| compound | space group | theory | volume [Å³ per atom] |
|---|---|---|---|
| ordered Hf1.5Ti0.5BiP | #156 | r2SCAN | 21 |